First-principles data

formula & system & method & remark & O 1s core-level shift (CLS) from the mean O binding energy in the pristine film [eV] \\
\hline
underdense amorphous InGaZnO$_{4}$ of density 5.53 g/cm³ & O atom (neighbours Zn at 1.96 Å (which has 4 O), Zn at 2.14 Å (4 O), In at 2.14 Å (6 O), In at 2.21 Å (3 O); 2.95 Å from the defect) at an O vacancy (charge 0; the missing O was bonded to 2 In and 1 Zn; nearest metals In at 1.6 Å, In at 1.9 Å, Zn at 3.4 Å, Zn at 3.4 Å and Zn at 3.5 Å) & HSE06 ΔSCF on r²SCAN geometries & not checked against measurements; a learned potential made the glass & -0.16 \\